Calculated properties

When B_i in monoclinic HfO2 [#14] (total magnetic moment 0 μB for q = -1 and 1 μB for q = -2) is calculated with r²SCAN + one-dimensional multiphonon theory with HSE06 coupling (remark: one charge is never the lowest (negative U); from an extrapolated curve; such values missed their lab check badly, and real capture can be far faster), the direct multiphonon capture cross-section at 300 K (electron capture at charge -1) is 2.2e-20 cm².
When Se on N's site in beta-Si3N4 [P63/m] (on the N site with 3 Si neighbours at a mean 1.73 Å, net spin 1 μB at charge 0 and 0 μB at charge -1) is calculated with DD-r²SCAN + one-dimensional multiphonon theory with HSE06 coupling (remark: one charge is never the lowest (negative U); such values missed their lab check badly, and real capture can be far faster), the direct multiphonon capture cross-section at 300 K (electron capture at charge 0) is 9.4e-18 cm².
When C_i in 4H-SiC (total magnetic moment 0 μB for q = +2 and 1 μB for q = +1) is calculated with r²SCAN + one-dimensional multiphonon theory with HSE06 coupling (remark: such values missed their lab check badly, and real capture can be far faster), the direct multiphonon capture cross-section at 300 K (hole capture at charge +1) is 3e-18 cm².
When F_i in GaN (total magnetic moment 1 μB for q = 0 and 0 μB for q = -1) is calculated with r²SCAN + one-dimensional multiphonon theory with HSE06 coupling (remark: one charge is never the lowest (negative U); from an extrapolated curve; other routes probably dominate; such values missed their lab check badly, and real capture can be far faster), the direct multiphonon capture cross-section at 300 K (hole capture at charge -1) is 9.6e-22 cm².
We ran DD-r²SCAN + one-dimensional multiphonon theory with HSE06 coupling on Ir on Ga's site in InGaZnO4 [P2/m] (with its cations ordered, net spin 0 μB at charge +2 and 1 μB at charge +1) (remark: a lower electronic state was found; such values missed their lab check badly, and real capture can be far faster) and found that its direct multiphonon capture cross-section at 300 K (hole capture at charge +1) is 2.4e-19 cm².
When Zn on Si's site in diamond cubic Si [Fd-3m] (net spin 1 μB at charge -1 and 0 μB at charge -2) is calculated with DD-r²SCAN + one-dimensional multiphonon theory with HSE06 coupling (remark: the carrier changes its orbital on the way; this level is far from its measurements; from an extrapolated curve; other routes probably dominate; such values missed their lab check badly, and real capture can be far faster), the direct multiphonon capture cross-section at 300 K (hole capture at charge -2) is 6.1e-19 cm².